Calculated properties

zinc-blende CdTe, P<sub>Te</sub> center, charge -1, atom: Te with 4 Cd at 2.83 to 2.90 Å, 4.6 Å from the defect by r2SCAN meta-GGA => Bader charge of Te (ground state) -0.60 e, change in the Bader charge of Te (from the perfect crystal) 0.00 e